Simulation summary

formula  symmetry  case  theory  remark  result
tantalum nitride  Fm3̄m  (111)[112̄] shear loading, all other σij = 0  DFT-r2SCAN  in r2SCAN the structure is unstable, or nearly so, even before it's strained  Cauchy shear stress τ under 1.4% shear deformation 1.45 GPa; Cauchy shear stress τ under 3.5% shear deformation 3.75 GPa; Cauchy shear stress τ under 7% shear deformation 6.80 GPa; Cauchy shear stress τ under 8.8% shear deformation 8.10 GPa; Cauchy shear stress τ under 9.6% shear deformation 7.97 GPa; Cauchy shear stress τ under 10.5% shear deformation 7.10 GPa
Ge  Fd-3m  ordered alloy with Si on 1 of 8 Ge sites, neutral Ge7Si cell of symmetry P-43m, in shear on (111) along [11-2], other stresses relaxed  DFT-r2SCAN  -  Cauchy shear stress τ under 21% shear deformation 6.27 GPa; Cauchy shear stress τ under 24.5% shear deformation 6.49 GPa; Cauchy shear stress τ under 28% shear deformation 6.60 GPa; Cauchy shear stress τ under 29.8% shear deformation 6.62 GPa; Cauchy shear stress τ under 31.5% shear deformation 6.61 GPa; Cauchy shear stress τ under 33.2% shear deformation 6.45 GPa
silicon  Fd3̄m  ordered alloy with Ti substituting for 1 of 16 Si atoms, neutral Si₁₅Ti supercell, space group F4̄3m, (111)[112̄] shear, all other stress components relaxed  DFT-PBEsol  -  Cauchy shear stress τ under 1.4% shear deformation 0.48 GPa; Cauchy shear stress τ under 3.5% shear deformation 1.18 GPa; Cauchy shear stress τ under 7% shear deformation 2.25 GPa; Cauchy shear stress τ under 10.5% shear deformation 3.16 GPa
titanium nitride  Fm3̄m  (110)[11̄0] shear at a constant hydrostatic pressure of 4 GPa, other stress components relaxed, stress and strain relative to the hydrostatic state  RPBE  past the first instability in r2SCAN  Cauchy shear stress τ under 14% shear deformation 25.8 GPa; Cauchy shear stress τ under 17.5% shear deformation 27.8 GPa; Cauchy shear stress τ under 21% shear deformation 28.2 GPa; Cauchy shear stress τ under 24.5% shear deformation 27.5 GPa
aluminum nitride  P6₃mc  ordered alloy with Y substituting for 1 of 6 Al atoms, hexagonal wurtzite, P31m-symmetric Al₅YN₆ cell with no net charge, shear deformation in the (101̄0)[1̄21̄0] system, otherwise stress-free  DFT-PBEsol  -  Cauchy shear stress τ under 1.4% shear deformation 1.20 GPa; Cauchy shear stress τ under 3.5% shear deformation 2.96 GPa; Cauchy shear stress τ under 7% shear deformation 5.75 GPa; Cauchy shear stress τ under 10.5% shear deformation 8.20 GPa; Cauchy shear stress τ under 14% shear deformation 10.2 GPa; Cauchy shear stress τ under 17.5% shear deformation 11.7 GPa
GaN  P63mc  wurtzite structure, in shear on (11-20) along [0001], other stresses relaxed  RPBE  past the first instability in r2SCAN  Cauchy shear stress τ under 35% shear deformation 25.0 GPa; Cauchy shear stress τ under 38.5% shear deformation 25.3 GPa; Cauchy shear stress τ under 40.2% shear deformation 24.9 GPa; Cauchy shear stress τ under 42% shear deformation 24.0 GPa
WSi2  I4/mmm  C11b structure, under a constant hydrostatic pressure of 4 GPa, in shear on (110) along [1-11], other stresses relaxed, stress and strain counted from the hydrostatic state  RPBE  -  Cauchy shear stress τ under 1.4% shear deformation 2.68 GPa; Cauchy shear stress τ under 3.5% shear deformation 6.62 GPa; Cauchy shear stress τ under 7% shear deformation 12.7 GPa; Cauchy shear stress τ under 10.5% shear deformation 17.9 GPa; Cauchy shear stress τ under 14% shear deformation 22.2 GPa; Cauchy shear stress τ under 17.5% shear deformation 25.3 GPa
indium phosphide  F4̄3m  ordered alloy with C substituting for 1 of 8 In atoms, neutral In₇CP₈ supercell, space group F4̄3m, (111)[112̄] shear, all other stress components relaxed  DFT-PBEsol  -  Cauchy shear stress τ under 17.5% shear deformation 1.88 GPa; Cauchy shear stress τ under 17.9% shear deformation 1.87 GPa; Cauchy shear stress τ under 18.4% shear deformation 1.77 GPa; Cauchy shear stress τ under 19.2% shear deformation 1.16 GPa; Cauchy shear stress τ under 21% shear deformation 1.03 GPa
gallium arsenide  F4̄3m  ordered alloy with Zn substituting for 1 of 8 Ga atoms, neutral Ga₇ZnAs₈ supercell, space group F4̄3m, (111)[112̄] shear, all other stress components relaxed  DFT-r2SCAN  -  Cauchy shear stress τ under 1.4% shear deformation 0.40 GPa; Cauchy shear stress τ under 3.5% shear deformation 0.99 GPa; Cauchy shear stress τ under 7% shear deformation 1.92 GPa; Cauchy shear stress τ under 10.5% shear deformation 2.80 GPa; Cauchy shear stress τ under 14% shear deformation 3.59 GPa; Cauchy shear stress τ under 17.5% shear deformation 4.26 GPa
molybdenum  Im3̄m  (123)[1̄1̄1] shear loading, all other σij = 0  DFT-r2SCAN  -  Cauchy shear stress τ under 19.2% shear deformation 16.3 GPa; Cauchy shear stress τ under 21% shear deformation 15.6 GPa
Ta  Im-3m  in shear on (110) along [1-10], other stresses relaxed  DFT-PBEsol  -  Cauchy shear stress τ under 14% shear deformation 5.73 GPa; Cauchy shear stress τ under 17.5% shear deformation 7.36 GPa; Cauchy shear stress τ under 21% shear deformation 8.56 GPa; Cauchy shear stress τ under 24.5% shear deformation 10.0 GPa; Cauchy shear stress τ under 28% shear deformation 11.1 GPa; Cauchy shear stress τ under 30.3% shear deformation 11.3 GPa
magnesium oxide  Fm3̄m  (111)[11̄0] shear loading, all other σij = 0  RPBE  -  Cauchy shear stress τ under 1.4% shear deformation 1.30 GPa; Cauchy shear stress τ under 3.5% shear deformation 3.22 GPa; Cauchy shear stress τ under 7% shear deformation 6.24 GPa; Cauchy shear stress τ under 10.5% shear deformation 8.87 GPa; Cauchy shear stress τ under 14% shear deformation 11.0 GPa
hafnium oxide  P2₁/c  baddeleyite structure, a < b < c, β = 100°, (110)[001] shear, all other stress components relaxed  DFT-PBEsol  -  Cauchy shear stress τ under 1.4% shear deformation 1.23 GPa; Cauchy shear stress τ under 3.5% shear deformation 3.10 GPa; Cauchy shear stress τ under 7% shear deformation 6.19 GPa; Cauchy shear stress τ under 10.5% shear deformation 9.15 GPa; Cauchy shear stress τ under 12.2% shear deformation 10.5 GPa; Cauchy shear stress τ under 14% shear deformation 11.7 GPa
zirconium diboride  P6/mmm  AlB₂ prototype, fully relaxed shear in the (101̄0)[0001] slip system  RPBE  -  Cauchy shear stress τ under 1.4% shear deformation 3.38 GPa; Cauchy shear stress τ under 3.5% shear deformation 8.41 GPa; Cauchy shear stress τ under 7% shear deformation 16.5 GPa; Cauchy shear stress τ under 10.5% shear deformation 24.1 GPa; Cauchy shear stress τ under 14% shear deformation 30.9 GPa; Cauchy shear stress τ under 17.5% shear deformation 36.7 GPa
silica  P3₁21  α-quartz structure, (0001)[1̄21̄0] shear, all other stress components relaxed  DFT-r2SCAN  the indices depend on the axes' setting, which may be turned 180° about c from the usual one; past the peak, where the crystal may have given way; past the first instability in r2SCAN  Cauchy shear stress τ under 14.9% shear deformation 7.18 GPa
Cu  Fm-3m  under a constant hydrostatic tension of 2 GPa, in shear on (111) along [11-2], other stresses relaxed, stress and strain counted from the hydrostatic state  RPBE  -  Cauchy shear stress τ under 1.4% shear deformation 0.39 GPa; Cauchy shear stress τ under 3.5% shear deformation 0.88 GPa; Cauchy shear stress τ under 7% shear deformation 1.49 GPa; Cauchy shear stress τ under 10.5% shear deformation 1.80 GPa; Cauchy shear stress τ under 12.2% shear deformation 1.87 GPa; Cauchy shear stress τ under 14% shear deformation 1.89 GPa
lanthanum oxide  P3̄m1  A-type structure, in shear on (11-20) along [0001], other stresses relaxed  RPBE  the indices depend on the axes' setting, which may be turned 180° about c from the usual one  Cauchy shear stress τ under 21% shear deformation 3.63 GPa; Cauchy shear stress τ under 24.5% shear deformation 4.02 GPa; Cauchy shear stress τ under 28% shear deformation 4.40 GPa; Cauchy shear stress τ under 31.5% shear deformation 4.80 GPa; Cauchy shear stress τ under 35% shear deformation 5.18 GPa; Cauchy shear stress τ under 38.5% shear deformation 5.54 GPa
W  Im-3m  in shear on (110) along [1-11], other stresses relaxed  RPBE  -  Cauchy shear stress τ under 19.2% shear deformation 16.7 GPa; Cauchy shear stress τ under 21% shear deformation 16.3 GPa
nickel monosilicide  Pnma  MnP-type, b < a < c, (010)[001] shear, all other stress components relaxed  RPBE  not well converged with the k-mesh, so an early peak may not be real  Cauchy shear stress τ under 1.4% shear deformation 1.42 GPa; Cauchy shear stress τ under 3.5% shear deformation 3.50 GPa; Cauchy shear stress τ under 7% shear deformation 6.54 GPa; Cauchy shear stress τ under 8.8% shear deformation 7.55 GPa; Cauchy shear stress τ under 10.5% shear deformation 8.16 GPa; Cauchy shear stress τ under 12.1% shear deformation 8.41 GPa
Rh  Fm-3m  in shear on (111) along [-1-12], other stresses relaxed  RPBE  -  Cauchy shear stress τ under 1.4% shear deformation 1.80 GPa; Cauchy shear stress τ under 3.5% shear deformation 4.56 GPa; Cauchy shear stress τ under 7% shear deformation 9.10 GPa; Cauchy shear stress τ under 10.5% shear deformation 13.2 GPa; Cauchy shear stress τ under 14% shear deformation 16.3 GPa; Cauchy shear stress τ under 17.5% shear deformation 17.9 GPa
niobium  Im3̄m  (110)[11̄1] shear loading, all other σij = 0  DFT-r2SCAN  the structure may change to another form before the highest stress  Cauchy shear stress τ under 17.5% shear deformation 6.17 GPa; Cauchy shear stress τ under 21% shear deformation 6.78 GPa; Cauchy shear stress τ under 22.8% shear deformation 6.72 GPa; Cauchy shear stress τ under 24.5% shear deformation 6.26 GPa
Al2O3  R-3c  corundum-type structure, in shear on (01-12) along [0-111], other stresses relaxed  DFT-PBEsol  -  Cauchy shear stress τ under 18.8% shear deformation 29.5 GPa; Cauchy shear stress τ under 19.2% shear deformation 29.3 GPa; Cauchy shear stress τ under 20.1% shear deformation 28.6 GPa; Cauchy shear stress τ under 21% shear deformation 15.8 GPa
carbon  Fd3̄m  (111)[112̄] shear loading, all other σij = 0  RPBE  -  Cauchy shear stress τ under 33.2% shear deformation 85.4 GPa
iron  Im3̄m  (112)[1̄1̄1] shear loading, all other σij = 0  DFT-PBEsol  functionals differ widely for this metal  Cauchy shear stress τ under 1.4% shear deformation 1.23 GPa; Cauchy shear stress τ under 3.5% shear deformation 2.93 GPa; Cauchy shear stress τ under 7% shear deformation 5.42 GPa; Cauchy shear stress τ under 10.5% shear deformation 7.26 GPa; Cauchy shear stress τ under 14% shear deformation 8.22 GPa; Cauchy shear stress τ under 17.5% shear deformation 8.76 GPa
ruthenium  P6₃/mmc  (0001)[11̄00] shear loading, all other σij = 0  DFT-PBEsol  -  Cauchy shear stress τ under 17.5% shear deformation 10.1 GPa
Ag  Fm-3m  in shear on (111) along [11-2], other stresses relaxed  DFT-PBEsol  -  Cauchy shear stress τ under 1.4% shear deformation 0.30 GPa; Cauchy shear stress τ under 3.5% shear deformation 0.68 GPa; Cauchy shear stress τ under 7% shear deformation 1.17 GPa; Cauchy shear stress τ under 10.5% shear deformation 1.44 GPa; Cauchy shear stress τ under 12.2% shear deformation 1.49 GPa; Cauchy shear stress τ under 14% shear deformation 1.51 GPa
rhodium aluminide  Pm3̄m  (112)[1̄1̄1] shear loading, all other σij = 0  RPBE  -  Cauchy shear stress τ under 21% shear deformation 9.52 GPa; Cauchy shear stress τ under 24.5% shear deformation 10.6 GPa; Cauchy shear stress τ under 28% shear deformation 11.5 GPa; Cauchy shear stress τ under 31.5% shear deformation 11.9 GPa; Cauchy shear stress τ under 35% shear deformation 11.9 GPa; Cauchy shear stress τ under 38.5% shear deformation 11.8 GPa
strontium titanate  Pm3̄m  cubic perovskite phase, pure shear stress on the (001) plane in the [110] direction  DFT-r2SCAN  in r2SCAN the structure is unstable, or nearly so, even before it's strained  Cauchy shear stress τ under 21% shear deformation 25.2 GPa; Cauchy shear stress τ under 24.5% shear deformation 28.6 GPa; Cauchy shear stress τ under 28% shear deformation 31.2 GPa; Cauchy shear stress τ under 31.5% shear deformation 32.7 GPa; Cauchy shear stress τ under 35% shear deformation 32.7 GPa; Cauchy shear stress τ under 38.5% shear deformation 31.7 GPa
nickel monoaluminide  Pm3̄m  (112)[1̄1̄1] shear loading, all other σij = 0  DFT-r2SCAN  -  Cauchy shear stress τ under 1.4% shear deformation 0.73 GPa; Cauchy shear stress τ under 3.5% shear deformation 1.64 GPa; Cauchy shear stress τ under 7% shear deformation 2.96 GPa; Cauchy shear stress τ under 10.5% shear deformation 4.10 GPa; Cauchy shear stress τ under 14% shear deformation 4.90 GPa; Cauchy shear stress τ under 17.5% shear deformation 5.58 GPa
Ir  Fm-3m  in shear on (111) along [-1-12], other stresses relaxed  RPBE  -  Cauchy shear stress τ under 1.4% shear deformation 2.70 GPa; Cauchy shear stress τ under 3.5% shear deformation 6.87 GPa; Cauchy shear stress τ under 7% shear deformation 13.8 GPa; Cauchy shear stress τ under 10.5% shear deformation 19.9 GPa; Cauchy shear stress τ under 14% shear deformation 24.6 GPa
Ga2O3  C2/m  β-gallia-type structure, axes b < c < a, β = 104°, in shear on (100) along [010], other stresses relaxed  DFT-PBEsol  past the first instability in r2SCAN  Cauchy shear stress τ under 15.8% shear deformation 13.8 GPa; Cauchy shear stress τ under 16.6% shear deformation 14.1 GPa
lithium tantalate  R3c  LiNbO₃ prototype, fully relaxed shear in the (0001)[1̄100] slip system  RPBE  past the first instability in r2SCAN  Cauchy shear stress τ under 17.5% shear deformation 8.57 GPa